DFT results

Within r²SCAN+U, Cs2AgPuBr6 [No. 12] is found to have an energy above hull of 0.0 meV/atom and a density of 4.94 g/cm³.